First-principles data

Task: estimate the r2SCAN+rVV10 result for monoclinic Bi₃SbTe₆ in P2₁/m, No. 11.
Answer: volume 35.7 Å³ per atom

Q: What does r²SCAN give for tetragonal PdCd in P4/mmm, No. 123?
A: The density is 10.75 g/cm³, the energy above competing phases is -51 meV/atom, the cohesive energy is 3.05 eV/atom and the states at Fermi level is 0.23 per eV per atom.

Task: estimate the r²SCAN result for BaTiTeO6 in P312.
Answer: net magnetic moment 0.00 μB per atom

Task: estimate the Boltzmann equation in PET-MAD, on a structure that the potential relaxed and DFT didn't result for monoclinic Li₅InS₄ in P2₁/m, No. 11 (temperature: 300).
Answer: mean width of the phonons, as a share of their frequency, at 300 K by the Boltzmann equation in a learned potential 29.03 %

Task: estimate the r²SCAN result for orthorhombic Al₄GeO₇ in Pmn2₁, No. 31.
Answer: net magnetic moment 0.00 μB per atom

Q: What does r²SCAN give for Mn7InN2 in P4/mmm?
A: The formation energy is -0.32 eV per atom.

Q: What does strained cells' stresses (r2SCAN+rVV10) give for Cd2Zn2TeSe3 in C2?
A: The longitudinal modulus, as AMSET was given it is 84 GPa.

Task: estimate the rev-vdW-DF2 result for GeAs4Se7 in P-3m1.
Answer: density 5.57 g/cm³ and energy above competing phases 5 meV/atom

Task: estimate the r²SCAN result for a (312̄) slab of monoclinic MoPd₇ in C2/m, No. 12.
Answer: work function 5.00 eV

Task: estimate the r2SCAN with independent particles and HSE06's gap result for monoclinic AlNbO4 in C2/m (gap: HSE06, wavelength: 589, thickness: 500).
Answer: spread of the onset of absorption between polarisations 0.18 eV, absorption coefficient at 589 nm 0.00 per μm, limiting solar efficiency of a film 500 nm thick 0.0 %, electronic permittivity by independent particles 3.88 and Abbe number 34.5

Task: estimate the r2SCAN+rVV10 result for the (110) surface of ZnBe2Se3 in Cmc21.
Answer: surface energy 0.59 J/m²

Q: What does Boltzmann transport with scattering in proportion to the density of states (r2SCAN's bands fitted to HSE06's, with spin-orbit coupling) give for rhombohedral Bi₂MgTe₄ in R3̄m, No. 166 (temperature: 900, bands: hse06, doping: 20)?
A: The Seebeck coefficient with 10²⁰ electrons per cm³ at 900 K, with scattering in proportion to the density of states is -34 μV/K and the Seebeck coefficient with 10²⁰ holes per cm³ at 900 K, with scattering in proportion to the density of states is 69 μV/K.

Task: estimate the HSE06 result for monoclinic SrZnF₄ in C2/c, No. 15.
Answer: calculated least direct gap 7.16 eV, density 4.47 g/cm³ and energy above competing phases 50 meV/atom

Q: What does r²SCAN give for Pd4As3Se5 in R3?
A: The phonon-limited resistivity at 300 K along the best direction in r2SCAN, with any correction for spin-orbit coupling is 37.68 μΩ cm.

Q: What does r²SCAN give for tetragonal Cu₇Ag in P4/mmm, No. 123?
A: The density is 9.39 g/cm³, the energy above competing phases is 50 meV/atom, the cohesive energy is 3.72 eV/atom and the states at Fermi level is 0.29 per eV per atom.

Q: What does r2SCAN+rVV10 give for the (001) surface of As16S17 in P1?
A: The surface energy is 0.15 J/m².